DFT results

r2SCAN+rVV10 with independent particles and r2SCAN+rVV10's gap, where absorption reaches 1 per μm run on Mg4KAs3 (R-3m, #166) finished: photon energy at which the absorption coefficient reaches 1 μm⁻¹ = 1.79 eV
r2SCAN+rVV10 with independent particles and G0W0's gap, where absorption reaches 1 per μm run on MgTeCl6 (P-31c, #163) (remark: by direct transitions alone, 0.11 eV above the indirect gap) finished: photon energy at which the absorption coefficient reaches 1 μm⁻¹ = 4.92 eV
an independent-particle absorption spectrum (r2SCAN, shifted to HSE06's gap) run on VK2OF5 (I4mm, #107) (remark: by direct transitions alone, 0.54 eV above the indirect gap) finished: photon energy at which the absorption coefficient reaches 1 μm⁻¹ = 5.44 eV
r2SCAN with independent particles and r2SCAN's gap, where absorption reaches 1 per μm run on Cd3Li2SiAs4 (C2, #5) finished: photon energy at which the absorption coefficient reaches 1 μm⁻¹ = 0.76 eV
r2SCAN with independent particles and HSE06's gap, where absorption reaches 1 per μm run on TiCdRb2Se4 (Fddd, #70) finished: photon energy at which the absorption coefficient reaches 1 μm⁻¹ = 3.24 eV
r2SCAN with independent particles and vdW-DF-cx's gap, where absorption reaches 1 per μm run on CdBaTe2 (Cmc2_1, #36) finished: photon energy at which the absorption coefficient reaches 1 μm⁻¹ = 1.36 eV
r2SCAN+rVV10 with independent particles and HSE06's gap, where absorption reaches 1 per μm run on AsTeI (P3m1) (remark: by direct transitions alone, 0.12 eV above the indirect gap) finished: photon energy at which the absorption coefficient reaches 1 μm⁻¹ = 1.55 eV
r2SCAN+rVV10 with independent particles and r2SCAN+rVV10's gap, where absorption reaches 1 per μm run on rubidium germanium iodide (R3c, #161) finished: photon energy at which the absorption coefficient reaches 1 μm⁻¹ = 1.15 eV